Calculated properties

DFT (r2SCAN) gives Zn3Ge2 (P4/mbm) (remark: doubtful) a DOS within ~0.2 eV of EF of 0.432 states/eV per atom.

DFT (LDA) gives CSi3 (P-4m2) (+2.25% shear strain between [100] and [001]) a DOS within ~0.2 eV of EF of 0.145 states/eV per atom.